DFT results

| Formula | Case | Functional | Remark | Theoretical tensile strength (peak normal stress) [GPa] |
|---|---|---|---|---|
| Σ3 (111)[1-10] symmetric tilt grain boundary in L12 Al3Sc | 0 K tensile test along the GB normal without lateral cell relaxation, 450 eV cutoff, 40-site bicrystal with a minimum width of 5.8 Å and a boundary every 12 Å | RPBE | not checked against measurements; usually a few % past an instability | 12.4 |
| perfect crystal of hcp Ru | uniaxially strained normal to (30-31) at 0 K, clamped laterally, no shear deformation, smallest cell, slip suppressed by construction | RPBE | not checked against measurements | 43.3 |